r2SCAN+rVV10 run on P21/c Hf₀.₅Zr₀.₅O₂ with 18.8% of the cations replaced by Sm, charge-balanced by O vacancies at 4.69% site concentration, no applied stress, one SQS realization with cell contents Hf₁₃Zr₁₃Sm₆O₆₁ finished: mean Bader charge of Sm = 2.19 e, mean Bader charge of Hf = 2.72 e, mean Bader charge of Zr = 2.66 e, mean Bader charge of O = -1.36 e